First-principles data

## RaSr2S3 (P-3m1), (11-20) slab, 8.7 Å thick
HISS results
ionization potential: 4.9 eV

## ZrAuCu (P-6m2), Li substituting for Cu, 1 in 12
DFT-PBEsol results
density of states within about 0.4 eV of the Fermi level: 0.609 states/eV per atom

## Y8Ge3TeSe4 (R-3m), neutral Ge self-interstitial (Ge_i), 32-atom simulation cell
DFT-r2SCAN results
largest shift of a host atom: 0.444 Å

## MgZn6S3Te4 (Cm), I substituting for Te (site 3 of 4), 1 in 12
DFT-PBEsol results
remark: doubtful
substitution energy: 0.8 eV

## CuIn5S4Se4 (P-42m)
DFT-r2SCAN results
lattice constant a: 5.714 Å
lattice constant c: 11.35 Å

## Cd5Hg3S4Se4 (R3m), neutral Se self-interstitial (Se_i), 48-atom simulation cell
B3LYP results
calculated widest gap near the Fermi level: 1.280 eV
calculated gap between filled and empty levels: 1.280 eV

## Ca2Ir3PdGe4 (P-4m2), neutral Ge self-interstitial (Ge_i), 30-atom simulation cell
DFT-HSE06 results
density of states within about 0.4 eV of the Fermi level: 0.377 states/eV per atom

## PtI3 (C2/c)
DFT-r2SCAN results
calculated band gap: 0.5 eV

## MoWRh6Al4 (I4/mmm)
DFT (LDA) results
volume: 13 Å³/atom

## MgZnCdHgTe4 (I-4)
DFT-r2SCAN results
bulk modulus: 42 GPa

## Ca2Pt4Zn3Ga (P-4m2), neutral vacant Ca site (Va_Ca), 30-atom simulation cell
DFT-r2SCAN results
mean outward shift of the defect site's first shell of neighbours: -0.015 Å
largest shift of a host atom: 0.113 Å

## Ba2TbSbO6 (Fm-3m), (110) surface, 6.0 Å film
DFT-PBEsol results
work function: 3.3 eV